Au2SiSb [R-3m], recoil-free γ-ray resonance absorption by antimony-121; r2SCAN meta-GGA; antimony isomer shift referenced to InSb: -2.89 mm/s; eQV_zz(Sb): 1.42 mm/s; Vzz at the Sb nucleus: -3.25 ×10²¹ V/m²; η of the EFG at Sb: 0.00
La6SbS5 [C2/m], recoil-free γ-ray resonance absorption by antimony-121; r2SCAN+rVV10; antimony isomer shift referenced to InSb: 1.16 mm/s; eQV_zz(Sb): 0.25 mm/s; Vzz at the Sb nucleus: -0.57 ×10²¹ V/m²; η of the EFG at Sb: 0.27
LaRu2Sb2 [I4/mmm], 121Sb Mössbauer spectrum; r2SCAN meta-GGA; antimony isomer shift referenced to InSb: 1.97 mm/s; eQV_zz(Sb): -7.12 mm/s; Vzz at the Sb nucleus: 16.2 ×10²¹ V/m²; η of the EFG at Sb: 0.00
Nb6SnSb [Pm-3], recoil-free γ-ray resonance absorption by antimony-121; r2SCAN meta-GGA; antimony isomer shift referenced to InSb: 3.24 mm/s; eQV_zz(Sb): 0.00 mm/s
BaRhBiSb [P4/nmm], recoil-free γ-ray resonance absorption by antimony-121; r2SCAN+rVV10; antimony isomer shift referenced to InSb: 1.06 mm/s; eQV_zz(Sb): 1.00 mm/s; Vzz at the Sb nucleus: -2.27 ×10²¹ V/m²; η of the EFG at Sb: 0.00
Ag2SnSbSe4 [I4/mmm], recoil-free γ-ray resonance absorption by antimony-121; r2SCAN+rVV10; antimony isomer shift referenced to InSb: -5.58 mm/s; eQV_zz(Sb): 1.09 mm/s; Vzz at the Sb nucleus: -2.48 ×10²¹ V/m²; η of the EFG at Sb: 0.00
ScRhSb [F-43m], 121Sb Mössbauer spectrum; r2SCAN meta-GGA; antimony isomer shift referenced to InSb: 2.05 mm/s; eQV_zz(Sb): 0.00 mm/s
RhSb3 [Im-3], 121Sb Mössbauer spectrum; r2SCAN meta-GGA; antimony isomer shift referenced to InSb: -0.50 mm/s; eQV_zz(Sb): 7.24 mm/s; Vzz at the Sb nucleus: -16.5 ×10²¹ V/m²; η of the EFG at Sb: 0.67
C4H16In2N2Sb2Se7 [C2/c], 121Sb Mössbauer spectrum; r2SCAN+rVV10; antimony isomer shift referenced to InSb: -4.27 mm/s; eQV_zz(Sb): 9.64 mm/s; Vzz at the Sb nucleus: -22.0 ×10²¹ V/m²; η of the EFG at Sb: 0.07
Y2Ni4SbAs3 [P-4m2], 121Sb Mössbauer spectrum; r2SCAN meta-GGA; antimony isomer shift referenced to InSb: 0.58 mm/s; eQV_zz(Sb): 8.19 mm/s; Vzz at the Sb nucleus: -18.7 ×10²¹ V/m²; η of the EFG at Sb: 0.00
HoSb [Fm-3m], 121Sb Mössbauer spectrum; r2SCAN+rVV10; antimony isomer shift referenced to InSb: 1.50 mm/s; eQV_zz(Sb): 0.00 mm/s
BaSr2Sb2 [P-3m1], recoil-free γ-ray resonance absorption by antimony-121; r2SCAN+rVV10; antimony isomer shift referenced to InSb: 1.33 mm/s; eQV_zz(Sb): -0.86 mm/s; Vzz at the Sb nucleus: 1.95 ×10²¹ V/m²; η of the EFG at Sb: 0.00